{"formula": "a-In2O3", "case": "H atom (of a hydroxyl; nearest O at 0.980 and 1.92 Å; its O has In at 2.23 Å (which has 5 O), In at 2.31 Å (5 O), In at 2.38 Å (5 O)) at interstitial H (charge +1; as a hydroxyl; nearest metals In at 2.6 Å, In at 2.7 Å, In at 2.8 Å, In at 2.9 Å and In at 2.9 Å)", "xc": "DFT-r2SCAN", "remark": "such values missed their lab check, which had only other elements; a learned potential made the glass", "quadrupole coupling C_Q of ²H [MHz]": 0.246, "field-gradient asymmetry η": 0.07}
{"formula": "amorphous In-Ga oxide (In:Ga = 1:2)", "case": "H atom (of a hydroxyl; nearest O at 1.008 and 1.63 Å; its O has Ga at 1.87 Å (which has 4 O), Ga at 2.20 Å (5 O), Ga at 2.31 Å (5 O)) at interstitial H (charge +1; as a hydroxyl; nearest metals Ga at 2.2 Å, Ga at 2.4 Å, Ga at 2.7 Å, Ga at 2.7 Å and Ga at 2.8 Å)", "xc": "DFT-r2SCAN", "remark": "such values missed their lab check, which had only other elements; a learned potential made the glass; includes a lasting rearrangement of the glass", "quadrupole coupling C_Q of ²H [MHz]": 0.174, "field-gradient asymmetry η": 0.12}
{"formula": "amorphous In-Ga-Zn-O (In:Ga:Zn = 1:4:1)", "case": "H atom (of a hydroxyl; nearest O at 0.973 and 1.98 Å; its O has Zn at 1.91 Å (which has 4 O), In at 2.18 Å (6 O)) at interstitial H (charge +1; as a hydroxyl; nearest metals Zn at 2.4 Å, Ga at 2.6 Å, In at 2.7 Å, Ga at 2.9 Å and Ga at 3.3 Å)", "xc": "DFT-r2SCAN", "remark": "such values missed their lab check, which had only other elements; a learned potential made the glass", "quadrupole coupling C_Q of ²H [MHz]": 0.271, "field-gradient asymmetry η": 0.04}
{"formula": "a-InGaO (In:Ga = 1:1)", "case": "H atom (neighbours Ga at 1.65 Å (which has 4 O), In at 2.12 Å (4 O); nearest O at 2.45 and 2.53 Å) at an O vacancy holding one H (charge +1; as H on metal; the missing O was bonded to 1 In and 2 Ga; nearest metals Ga at 1.9 Å, In at 2.2 Å, Ga at 2.4 Å, Ga at 2.9 Å and Ga at 3.5 Å)", "xc": "LAK on r2SCAN geometries", "remark": "such values missed their lab check, which had only other elements; a learned potential made the glass", "quadrupole coupling C_Q of ²H [MHz]": 0.072, "field-gradient asymmetry η": 0.04}
{"formula": "InGaZnO4 in a low-density amorphous state at 5.24 g/cm³", "case": "H atom (neighbours Zn at 1.57 Å (which has 2 O), In at 2.09 Å (4 O); nearest O at 2.77 and 2.82 Å) at an O vacancy with one H 3.7 Å away (charge -1; as H on metal; the missing O was bonded to 1 In and 2 Zn; the metals nearest to the vacant site are In at 1.7 Å, Zn at 1.8 Å, Zn at 1.9 Å, Zn at 2.5 Å and Zn at 3.2 Å)", "xc": "HSE06 on r2SCAN geometries", "remark": "such values missed their lab check, which had only other elements; a learned potential made the glass; metals trap two of the electrons, and in HSE06 such forms are almost never as stable as charge +1", "quadrupole coupling C_Q of ²H [MHz]": 0.066, "field-gradient asymmetry η": 0.26}
{"formula": "a-GaZnO (Ga:Zn = 1:1)", "case": "H atom (of a hydroxyl; nearest O at 0.983 and 2.01 Å; its O has Zn at 2.04 Å (which has 4 O), Zn at 2.08 Å (4 O), Zn at 2.15 Å (4 O)) at interstitial H (charge +1; as a hydroxyl; nearest metals Zn at 2.4 Å, Zn at 2.5 Å, Zn at 2.5 Å, Ga at 3.0 Å and Zn at 3.0 Å)", "xc": "DFT-r2SCAN", "remark": "such values missed their lab check, which had only other elements; a learned potential made the glass", "quadrupole coupling C_Q of ²H [MHz]": 0.247, "field-gradient asymmetry η": 0.01}
{"formula": "amorphous In-Ga-Zn-O (In:Ga:Zn = 2:1:3)", "case": "H atom (of a hydroxyl; nearest O at 0.966 and 2.37 Å; its O has Zn at 1.94 Å (which has 5 O), Zn at 1.97 Å (5 O)) at interstitial H (charge -1; as a hydroxyl; nearest metals Zn at 2.3 Å, Zn at 2.4 Å, Ga at 2.7 Å, Zn at 2.9 Å and Ga at 3.0 Å)", "xc": "LAK on r2SCAN geometries", "remark": "such values missed their lab check, which had only other elements; a learned potential made the glass; it may ionize in a larger cell; metals trap two of the electrons, and in HSE06 such forms are almost never as stable as charge +1", "quadrupole coupling C_Q of ²H [MHz]": 0.305, "field-gradient asymmetry η": 0.04}
{"formula": "amorphous In-Ga-Zn oxide (In:Ga:Zn = 2:1:2)", "case": "H atom (neighbours Zn at 1.67 Å (which has 3 O), Zn at 1.68 Å (4 O); nearest O at 2.56 and 2.63 Å) at interstitial H (charge -1; as H on metal; nearest metals Zn at 1.7 Å, Zn at 1.7 Å, In at 3.2 Å, In at 3.2 Å and Zn at 3.5 Å)", "xc": "HSE06 on r2SCAN geometries", "remark": "such values missed their lab check, which had only other elements; a learned potential made the glass; usually not the lowest form at this charge; the sign means little, as η is near 1", "quadrupole coupling C_Q of ²H [MHz]": 0.046, "field-gradient asymmetry η": 0.94}
{"formula": "amorphous In-Ga oxide (In:Ga = 1:5)", "case": "H atom (neighbours Ga at 1.53 Å (which has 3 O), Ga at 1.93 Å (3 O); nearest O at 2.62 and 2.74 Å; H at 1.89 Å) at an O vacancy holding two H (charge 0; as two H on metals; the missing O was bonded to 1 In and 2 Ga; nearest metals Ga at 1.6 Å, Ga at 2.1 Å, In at 2.4 Å, Ga at 3.2 Å and Ga at 3.6 Å)", "xc": "LAK on r2SCAN geometries", "remark": "such values missed their lab check, which had only other elements; a learned potential made the glass", "quadrupole coupling C_Q of ²H [MHz]": 0.105, "field-gradient asymmetry η": 0.06}
{"formula": "amorphous In-Ga-Zn-O (In:Ga:Zn = 4:1:1)", "case": "H atom (neighbours Zn at 1.64 Å (which has 3 O), In at 2.06 Å (6 O); nearest O at 2.56 and 2.63 Å; H at 2.09 Å) at an O vacancy holding two H (charge 0; as two H on metals; the missing O was bonded to 3 In and 1 Zn; nearest metals In at 2.2 Å, Zn at 2.2 Å, In at 2.3 Å, In at 2.5 Å and Ga at 3.2 Å)", "xc": "LAK on r2SCAN geometries", "remark": "such values missed their lab check, which had only other elements; a learned potential made the glass", "quadrupole coupling C_Q of ²H [MHz]": 0.049, "field-gradient asymmetry η": 0.49}
{"formula": "a-InZnO (In:Zn = 1:2)", "case": "H atom (of a hydroxyl; nearest O at 0.976 and 1.99 Å; its O has Zn at 2.07 Å (which has 4 O), Zn at 2.09 Å (4 O), Zn at 2.20 Å (4 O)) at interstitial H (charge -1; as a hydroxyl; nearest metals Zn at 2.5 Å, Zn at 2.6 Å, Zn at 2.6 Å, In at 2.7 Å and In at 2.7 Å)", "xc": "DFT-r2SCAN", "remark": "such values missed their lab check, which had only other elements; a learned potential made the glass; it may ionize in a larger cell; metals trap two of the electrons, and in HSE06 such forms are almost never as stable as charge +1; includes a lasting rearrangement of the glass", "quadrupole coupling C_Q of ²H [MHz]": 0.266, "field-gradient asymmetry η": 0.01}
{"formula": "a-Ga2O3", "case": "H atom (neighbours Ga at 1.52 Å (which has 3 O); nearest O at 2.53 and 2.55 Å) at an O vacancy holding one H (charge -1; as H on metal; the missing O was bonded to 3 Ga; nearest metals Ga at 1.6 Å, Ga at 1.9 Å, Ga at 2.1 Å, Ga at 3.2 Å and Ga at 3.4 Å)", "xc": "LAK on r2SCAN geometries", "remark": "such values missed their lab check, which had only other elements; a learned potential made the glass; metals trap two of the electrons", "quadrupole coupling C_Q of ²H [MHz]": 0.086, "field-gradient asymmetry η": 0.03}
{"formula": "amorphous In-Ga-Zn oxide (In:Ga:Zn = 2:3:1)", "case": "H atom (neighbours Zn at 1.65 Å (which has 3 O), Zn at 1.68 Å (3 O); nearest O at 2.54 and 2.79 Å) at an O vacancy holding one H (charge +1; as H on metal; the missing O was bonded to 1 In, 1 Ga and 2 Zn; nearest metals Zn at 1.9 Å, Zn at 2.0 Å, Ga at 2.1 Å, In at 2.4 Å and In at 3.3 Å)", "xc": "LAK on r2SCAN geometries", "remark": "such values missed their lab check, which had only other elements; a learned potential made the glass; the sign means little, as η is near 1", "quadrupole coupling C_Q of ²H [MHz]": -0.043, "field-gradient asymmetry η": 0.92}
{"formula": "a-GaZnO (Ga:Zn = 2:1)", "case": "H atom (of a hydroxyl; nearest O at 0.966 and 2.51 Å; its O has Ga at 1.93 Å (which has 4 O), Ga at 2.15 Å (6 O)) at interstitial H (charge -1; as a hydroxyl; nearest metals Ga at 2.5 Å, Ga at 2.7 Å, Ga at 3.1 Å, Ga at 3.3 Å and Ga at 3.3 Å)", "xc": "HSE06 on r2SCAN geometries", "remark": "such values missed their lab check, which had only other elements; a learned potential made the glass; metals trap two of the electrons; includes a lasting rearrangement of the glass", "quadrupole coupling C_Q of ²H [MHz]": 0.304, "field-gradient asymmetry η": 0.05}
{"formula": "a-InGaO (In:Ga = 2:1)", "case": "H atom (neighbours In at 1.79 Å (which has 5 O), In at 1.80 Å (5 O); nearest O at 2.39 and 2.53 Å) at interstitial H (charge -1; as H on metal; nearest metals In at 1.8 Å, In at 1.8 Å, Ga at 3.0 Å, Ga at 3.1 Å and In at 3.3 Å)", "xc": "DFT-r2SCAN", "remark": "such values missed their lab check, which had only other elements; a learned potential made the glass; usually not the lowest form at this charge", "quadrupole coupling C_Q of ²H [MHz]": 0.088, "field-gradient asymmetry η": 0.15}
{"formula": "amorphous Ga-Zn oxide (Ga:Zn = 1:2)", "case": "H atom (neighbours Ga at 1.63 Å (which has 4 O), Zn at 1.76 Å (3 O); nearest O at 2.46 and 2.52 Å) at an O vacancy with one H 3.9 Å away (charge -1; as H on metal; the missing O was bonded to 1 Ga and 3 Zn; the metals nearest to the vacant site are Zn at 1.5 Å, Zn at 1.6 Å, Zn at 1.8 Å, Zn at 2.0 Å and Zn at 3.3 Å)", "xc": "DFT-r2SCAN", "remark": "such values missed their lab check, which had only other elements; a learned potential made the glass; metals trap two of the electrons, and in HSE06 such forms are almost never as stable as charge +1", "quadrupole coupling C_Q of ²H [MHz]": 0.089, "field-gradient asymmetry η": 0.05}